Task: estimate the r2SCAN+rVV10 result for a freestanding HfO2 membrane with (001) faces and 6 cation layers, derived from the monoclinic P21/c polymorph (2 × 1 lateral supercell, no passivation, Al_Hf ×1 and F_O ×1 per 53 Å² cell, dopants in the mid-slab layers) (remark: not checked against measurements).
Answer: average effective coordination number (ECN) of aluminum atoms 5.1, average nearest-neighbor bond length of Al 1.908 Å, average net Bader charge per Al atom 2.52 e, mean cation coordination number of F 2, average nearest-neighbor bond length of F 2.220 Å and average net Bader charge per F atom -0.82 e